Simulation summary

Calculations on the Zr6InC (11-20) surface (R-3, No. 148) (8.5 Å film) with r²SCAN+SOC (remark: doubtful: it includes the strain energy of another functional's geometry) yield a γ_surf of 1.75 J m⁻². Calculations on substitutional Se on the Te site (Se_Te) (next to 2 Cd and 2 Hg) in Cd2HgZnTe4 (Amm2, No. 38) (1 in 16) with r²SCAN yield a lattice parameter a of 4.553 angstrom, a b-axis length of 9.088 angstrom, a cell parameter along the c axis of 12.83 angstrom, a mean dopant-site bond length (CN = 4) of 2.679 angstrom and a relative change in volume per atom of -1.192 %. With SG4, we obtain for the W4Mo4Cr (010) surface (Fmmm, No. 69) (14.0 Å film) an average DOS within approximately ±0.2 eV of the Fermi level of 0.692 states/eV per atom. Calculations on the (010) surface of LaCoC (P21/c) (9.3 Å film) with HSE12s+SOC yield a calculated energy gap of 0.00 eV.